{"compound": "bare Al(111)", "system": "ordered monolayer of the thiol C10H5F17S (R-SH → RS* + ½ H2, R = 1H,1H,2H,2H-perfluorodecyl), 3.63 molecules per nm², 1 per cell", "method": "r²SCAN+rVV10 on rev-vdW-DF2 geometries", "remark": "not checked against measurements", "work function of the uncoated surface [eV]": 4.17}
{"compound": "bare Cu(100)", "system": "ordered monolayer of the sulfonic acid C10H5F17O3S (R-SO3H → RSO3* + ½ H2, R = 1H,1H,2H,2H-perfluorodecyl), 2.63 molecules per nm², 1 per cell", "method": "optB88-vdW on rev-vdW-DF2 geometries", "remark": "not checked against measurements; noisy by about 0.05 eV", "work function of the uncoated surface [eV]": 4.83}
{"compound": "clean Ir(111)", "system": "ordered monolayer of the sulfonic acid C4H10O3S (R-SO3H → RSO3* + ½ H2, R = butyl), molecules packed at 5.24 per nm², 1 to a cell", "method": "BEEF-vdW on rev-vdW-DF2 geometries", "remark": "not checked against measurements", "work function of the uncoated surface [eV]": 5.72}
{"compound": "bare Ni(111)", "system": "ordered monolayer of the amine C8H19N (R-NH2 → RNH2*, R = octyl), 5.5 molecules per nm², 2 per cell", "method": "r²SCAN+rVV10 on rev-vdW-DF2 geometries", "remark": "not checked against measurements", "work function of the uncoated surface [eV]": 5.02}
{"compound": "clean Pt(111)", "system": "ordered monolayer of the thiol C11H24OS (R-SH → RS* + ½ H2, R = 11-hydroxyundecyl), molecules packed at 3.75 per nm², 1 to a cell", "method": "optB88-vdW on rev-vdW-DF2 geometries", "remark": "not checked against measurements; noisy by about 0.05 eV", "work function of the uncoated surface [eV]": 5.98}